{"compound": "CsSnClI₂", "space_group": "Pmmm", "system": "-0.5% strain applied along the [010] axis", "method": "GGA-PBE", "hole mass (harmonic mean over directions) [m_e]": 0.385}
{"compound": "Ge₂O₃H₂", "space_group": "R3̄", "system": "under +0.75% shear between [112̄0] and [11̄00]", "method": "rev-vdW-DF2", "hole mass (harmonic mean over directions) [m_e]": 2.679, "energy relative to the unstrained cell [meV/atom]": 0.011, "shear stress [GPa]": 0.063}
{"compound": "Pb₂SbBr", "space_group": "P3m1", "method": "r²SCAN", "hole mass (harmonic mean over directions) [m_e]": 0.810}
{"compound": "Sr₂HfTiO₆", "space_group": "P4/mmm", "method": "GGA-PBE", "remark": "doubtful", "hole mass (harmonic mean over directions) [m_e]": 1.367}
{"compound": "krieselite (Al₂GeO₄F₂)", "method": "r²SCAN", "hole mass (harmonic mean over directions) [m_e]": 2.120}
{"compound": "AlB2N3", "space_group": "R32", "system": "at 0.5 GPa", "method": "rVV10", "hole mass (harmonic mean over directions) [m_e]": 0.947}
{"compound": "LiAlTi₂O₆", "space_group": "Pmm2", "system": "with the lattice vectors of LiAlZr₂O₆", "method": "GGA-PBEsol", "remark": "doubtful: the cells may differ in a second way, such as a distortion that only some of them made, so their differences needn't come from the stated change", "hole mass (harmonic mean over directions) [m_e]": 2.050}
{"compound": "BaSr2Ti3O9", "space_group": "P-3m1", "method": "GGA-PBEsol", "remark": "doubtful", "hole mass (harmonic mean over directions) [m_e]": 1.125}